{"compound": "Ba4Sr2Ca3 (010) surface", "space_group": "C2/m", "system": "t_film = 7.0 Å", "method": "HISS", "DOS within ~0.2 eV of E_F [states/eV per atom]": 1.412}
{"compound": "Ti4SnTe8", "space_group": "I-4m2", "system": "neutral Te vacancy (3-fold site), 26-atom cell, from the pure elements", "method": "PBEsol", "formation enthalpy [eV]": 3.14}
{"compound": "Sc6RuP2 (10-10) surface", "space_group": "P-62m", "system": "t_film = 18.5 Å", "method": "HSE06", "remark": "doubtful: it includes the strain energy of another functional's geometry", "γ_surf [J m⁻²]": 0.81}
{"compound": "RbHSeO4", "space_group": "P1", "system": "F substituting for O (site 5 of 12), 8.33% F", "method": "mTASK", "net spin magnetic moment per cell [Bohr magnetons]": 1, "max. atomic spin moment m_s [Bohr magnetons]": 0.235}
{"compound": "Ga2Te5", "space_group": "I4/m", "system": "point defect Pb_Te (4-fold site), 1-in-20 replacement", "method": "r2SCAN", "lattice constant a [Å]": 8.191, "lattice parameter c [Å]": 6.887, "⟨d_NN⟩ (dopant site, 4-fold coordination) [Å]": 3.237, "relative change in volume per atom [%]": 0.524}
{"compound": "Li2BaCaP2", "space_group": "P-3m1", "method": "PET-MAD-S 1.6+D3(BJ) (machine-learned potential)", "min. optical phonon freq. at Γ (imag. as negative) [cm⁻¹]": 87.40}
{"compound": "SnHgS2 (11-20) surface", "space_group": "P-3m1", "system": "t_film = 3.6 Å", "method": "rev-vdW-DF2", "valence band maximum below the vacuum level [eV]": 5.11}
{"compound": "Pt2Pd4In (001) surface", "space_group": "C2/m", "system": "t_film = 12.5 Å", "method": "HSE06", "remark": "doubtful: it includes the strain energy of another functional's geometry", "γ_surf [J m⁻²]": 2.05}
{"compound": "YPdZn", "space_group": "P-62m", "method": "PET-MAD-S 1.6 (machine-learned potential)", "enthalpy of formation [eV per atom]": -0.79}
{"compound": "Ta2O5", "space_group": "Pmmn", "system": "Sb substituting for Ta, 25% Sb", "observed": "undoped Ta2O5 (phase not stated): band gap 4.0 eV", "method": "HSEsol", "computed maximum gap around the Fermi energy [eV]": 2.961, "computed energy of the lowest unoccupied state relative to the highest occupied state [eV]": 2.961}
{"compound": "ScInS2", "space_group": "R-3m", "system": "point defect Zn_In, 1-in-7 replacement", "method": "PET-OMat-S (machine-learned potential)", "remark": "doubtful: the cell's symmetry or starting geometry may have kept it from a lower structure", "substitution energy E_sub [eV]": 1.01}
{"compound": "MAX-phase Ti2GaC", "method": "HSEsol", "computed band gap E_g [eV]": 0.00}
{"compound": "hexagonal WSi2", "space_group": "P6222", "system": "point defect Cu_W, 1-in-9 replacement", "method": "r2SCAN", "lattice constant a [Å]": 4.607, "lattice parameter c [Å]": 6.545, "⟨d_NN⟩ (dopant site, 10-fold coordination) [Å]": 2.608, "relative change in volume per atom [%]": 0.559}
{"compound": "KLiZnTe2 (100) surface", "space_group": "I-4m2", "system": "t_film = 17.3 Å", "method": "HSE06", "γ_surf [J m⁻²]": 0.35}
{"compound": "Pt2Si3", "space_group": "P63/mmc", "system": "point defect Pb_Pt, 1-in-12 replacement", "method": "LDA", "remark": "doubtful: it includes the strain energy of another functional's geometry", "substitution energy E_sub [eV]": 3.97}
{"compound": "Sc5Pd4Al", "system": "film with its surfaces parallel to the (101) planes, film thickness ~10 Å, {510}-oriented with respect to the parent cubic axes, Au in place of the outermost Pd", "method": "HSE06", "DOS within ~0.2 eV of E_F [states/eV per atom]": 0.527}
{"compound": "V2CGe", "space_group": "R3m", "method": "PBEsol", "enthalpy of formation [eV per atom]": -0.56}
{"compound": "Pd6AgBi", "space_group": "P4/mmm", "method": "r2SCAN", "elastic stiffness c33 [GPa]": 172.5, "elastic stiffness c44 [GPa]": 52.75, "VRH Poisson's ratio": 0.404, "polycrystalline longitudinal sound velocity [km/s]": 3.977, "transverse acoustic velocity v_T in polycrystalline form [km/s]": 1.594, "Debye temperature derived from elastic moduli [K]": 212.0}
{"compound": "Nb3Mo3Si2", "space_group": "R32", "method": "PBEsol", "V/N [Å3/atom]": 15.2}
{"compound": "V6Cr7", "space_group": "R-3m", "system": "point defect Mo_V (15-fold site), 1-in-24 replacement", "method": "r2SCAN+rVV10", "substitution energy E_sub [eV]": -0.05}
{"compound": "MoNiB2", "system": "(001) film, about 13 Å thick (on the ordered crystal's own axes), with Ir for the outermost Ni", "method": "PBEsol", "work function φ [eV]": 4.94}
{"compound": "Mg5Rh4Ga2", "space_group": "P-1", "method": "r2SCAN", "enthalpy of formation [eV per atom]": -0.54}
{"compound": "NaGaCl4", "space_group": "P212121", "system": "point defect Cd_Na, 1-in-4 replacement", "method": "PBEsol", "substitution energy E_sub [eV]": 3.29}
{"compound": "D019 Ti3Sn", "space_group": "P63/mmc", "system": "Pb substituting for Sn, 16.7% Pb", "method": "r2SCAN", "lattice constant a [Å]": 5.898, "lattice parameter c [Å]": 4.759, "⟨d_NN⟩ (dopant site, 12-fold coordination) [Å]": 2.972, "relative change in volume per atom [%]": 0.510}